Simulation summary

Calculations on the etch step (*O)3Si(OH) + HF(g) → (*O)2SiF(OH) + *OH (HF breaking the Si-O back bond) on amorphous SiO2 with a free OH density of 1.4 nm⁻² (at the Si atom initially coordinated to four O atoms at 1.62, 1.63, 1.65 and 1.66 Å, breaking the 1.66 Å bond, 1.45 nm² supercell) with r2SCAN+rVV10 (remark: one patch of a glass that a learned potential made; one site of one small amorphous model; the surface is metastable, as it has a lower form; charges from the smooth valence density) yield a total Bader charge of the atoms that came from the gas (at the transition state) of -0.10 e and a total Bader charge of the atoms that came from the gas (with the products adsorbed) of -0.18 e. Calculations on the etch step (*N)2(*NH)SiF + H2S(g) → (*N)2SiF(SH)···*NH2 (H2S adding across the Si-N back bond (to *NH)) on β-Si3N4(0001) with a mixed termination of 6.0 NH2 nm⁻² and 6.0 NH nm⁻² (in-plane cell area of 1.50 nm²) with r2SCAN+rVV10 (remark: charges from the smooth valence density) yield a total Bader charge of the atoms that came from the gas (with the products adsorbed) of -0.17 e. With r2SCAN+rVV10, we obtain for the etch step SF4(g) → F (on 1 Mg) + SF3 (on 2 Mg and 1 O) (SF4 breaking its S-F bond) on bare (100)-oriented MgO substrate (in-plane cell area of 1.41 nm²) (remark: charges from the smooth valence density) a total Bader charge of the atoms that came from the gas (with the products adsorbed) of -0.44 e. With r2SCAN+rVV10, we obtain for the reaction HfCl4 → HfCl3* + Cl* (dissociative adsorption) on pristine amorphous Al2O3 (simulation cell of area 1.11 nm²) (remark: one patch of a glass that a learned potential made; charges from the smooth valence density) a total Bader charge of the atoms that came from the gas (at the transition state) of -0.22 e and a total Bader charge of the atoms that came from the gas (with the products adsorbed) of -0.29 e. Calculations on the etch step HCl(g) → Cl (on 1 Al) + H (on 1 N) (HCl splitting its H-Cl bond, starting over Al and N) on bare (10-10)-oriented AlN substrate (in-plane cell area of 0.93 nm²) with r2SCAN+rVV10 (remark: charges from the smooth valence density) yield a total Bader charge of the atoms that came from the gas (with the products adsorbed) of -0.37 e. Calculations on the etch step HCl(g) → Cl (on 1 Ga) + H (on 1 N) (HCl splitting its H-Cl bond, starting over Ga and N) on bare (10-10)-oriented GaN substrate (in-plane cell area of 0.99 nm²) with r2SCAN+rVV10 (remark: charges from the smooth valence density) yield a total Bader charge of the atoms that came from the gas (with the products adsorbed) of -0.18 e. With r2SCAN+rVV10, we obtain for the etch step HBr(g) → Br (on 1 Ga) + H (on 1 O) (HBr splitting its H-Br bond, starting over Ga and O) on fluorinated β-Ga2O3(010), with 2.9 terminal F and 8.7 bridging F per nm² (in-plane cell area of 1.37 nm²) (remark: the surface is metastable, as it has a lower form; charges from the smooth valence density) a total Bader charge of the atoms that came from the gas (at the transition state) of 0.06 e and a total Bader charge of the atoms that came from the gas (with the products adsorbed) of 0.17 e. Calculations on the etch step PF3(g) → F (on 1 Ti) + PF2 (on 1 O and 1 Ti) (PF3 breaking its P-F bond) on pristine (101) facet of anatase TiO2 (in-plane cell area of 1.16 nm²) with r2SCAN+rVV10 (remark: charges from the smooth valence density) yield a total Bader charge of the atoms that came from the gas (at the transition state) of -0.03 e and a total Bader charge of the atoms that came from the gas (with the products adsorbed) of 0.12 e. With r2SCAN+rVV10, we obtain for the reaction GaMe3 → GaMe2* + Me* (dissociative adsorption) on pristine amorphous InGaZnO4 (simulation cell of area 1.16 nm²) (remark: one patch of a glass that a learned potential made; charges from the smooth valence density) a total Bader charge of the atoms that came from the gas (with the products adsorbed) of 0.30 e. Calculations on the etch step CH2F2(g) → CH2F (on 1 O) + F (on 1 Zr) (CH2F2 breaking its C-F bond) on bare monoclinic ZrO2(-111) (1.33 nm² cell) with r2SCAN+rVV10 (remark: charges from the smooth valence density) yield a total Bader charge of the atoms that came from the gas (at the transition state) of -0.11 e and a total Bader charge of the atoms that came from the gas (with the products adsorbed) of -0.17 e. With r2SCAN+rVV10, we obtain for the reaction Ga(CH3)3(g) → Ga(CH3)2* + CH3* (dissociative adsorption; Ga(CH3)2 goes to the P atom and CH3 to the In atom) at two bonded surface atoms (bare In and bare P) on adsorbate-free InP(110) (simulation cell of area 1.47 nm²) (remark: charges from the smooth valence density) a total Bader charge of the atoms that came from the gas (at the transition state) of 0.02 e and a total Bader charge of the atoms that came from the gas (with the products adsorbed) of 0.02 e. With r2SCAN+rVV10, we obtain for the etch step *InF2 + HCl(g) → *InF2-Cl + H (on 1 O) (HCl splitting its H-Cl bond) on fluorinated bixbyite In2O3(111) surface with 3.4 bridging F/nm² (in-plane cell area of 1.78 nm²) (remark: charges from the smooth valence density) a total Bader charge of the atoms that came from the gas (with the products adsorbed) of 0.08 e. Calculations on the etch step HF(g) → F (on 1 Ga) + H (on 1 As) (HF splitting its H-F bond, starting over Ga and As) on bare (110)-oriented GaAs substrate (in-plane cell area of 1.35 nm²) with r2SCAN+rVV10 (remark: charges from the smooth valence density) yield a total Bader charge of the atoms that came from the gas (at the transition state) of -0.43 e and a total Bader charge of the atoms that came from the gas (with the products adsorbed) of -0.91 e.